[DFT (r2SCAN)] Sc₄GeO₈(110) surface (C2/m), d_slab = 8.9 Å: surface energy = 1.5 J/m2